Calculated properties

tetragonal Al3ZnAg4Ca2 (space group No. 115), Au dopant on an Ag site (Au(Ag)) (site 3 of 3), 1 of 16 replaced / r2SCAN / lattice parameter a: 4.329 angstrom / unit-cell parameter c: 10.97 angstrom / average distance from the dopant site to its 5 nearest neighbors: 2.589 angstrom / volume change per atom: -0.331 %
monoclinic TiS3 (space group No. 11), Au dopant on a Ti site (Au(Ti)), 1 of 8 replaced / rVV10 / substitutional energy: 5.51 eV
monoclinic Sn5Ti3O16 (space group No. 5) / HSE06 / theoretical density: 6.122 g/cm3 / nearest-neighbor distance averaged over all atoms: 1.939 angstrom / lattice parameter a: 9.329 angstrom / cell parameter along the b axis: 11.35 angstrom / unit-cell parameter c: 6.893 angstrom / interaxial angle β in the conventional cell: 132.4 degrees
orthorhombic PtSi / PBEsol / Debye temperature from elastic constants: 333.2 K
trigonal Na2K3RbAs2(11-20) (space group No. 156), 10.6 Å thick film / PET-OMat-S (machine-learned potential) / surface energy: 0.25 J m⁻²
SrSnO2 (space group Pmmn) / r2SCAN0 / calculated band-gap energy: 2.75 eV
orthorhombic GaIn3N2As2 (space group No. 38), neutral In vacancy (V(In)) (site 1 of 2), 32-atom host supercell / r2SCAN / greatest distance moved by any host atom: 0.553 angstrom
orthorhombic Ag3AsS4 (space group No. 31), Nb dopant on an Ag site (Nb(Ag)) (site 2 of 2), 1 of 12 replaced / GW (G0W0 from PBEsol) (remark: doubtful) / calculated largest energy gap near the Fermi level: 0.516 eV
triclinic Pd3As (space group No. 1), Pb dopant on an As site (Pb(As)), 1 of 8 replaced / r2SCAN / substitutional energy: 0.96 eV
monoclinic InPtF6 (space group No. 12) / HSE06+D3(BJ) (remark: doubtful: it includes the strain energy of another functional's geometry) / ΔEf: -1.72 eV/atom
tetragonal OsCs2O2Cl4 (space group No. 139) / r2SCAN+rVV10 / average electron effective mass: 4.97 m_0
tetragonal GaNa3I4(100) (space group No. 139), 12.8 Å thick film / PBEsol / calculated band-gap energy: 2.36 eV